According to HISS, a near-interface N_O defect in a-Al2O3/In2O3(001) (bixbyite) (depth into In2O3 (bixbyite) from interface 1: 7.2 Å) (remark: one site in one model; a metastable level in HSE06; the defect moves or rebonds away from this site; includes a wider rearrangement of the stack; an unsure charge correction; the same calculation in HSE06 missed its lab check) has a transition level above valence band of bixbyite In2O3 (+4/+3) of 2.32 eV.